DFT results

r²SCAN gives FePdAl2 (P4/mmm) a density of states within about 0.4 eV of the Fermi energy of 0.299 states/eV per atom.
MGGAC gives a neutral Mo_Ta center (next to 10 Mo and 4 Ta) in Ta3Mo5 (I4mm) (32-atom cell) a density of states within about 0.4 eV of the Fermi energy of 0.502 states/eV per atom.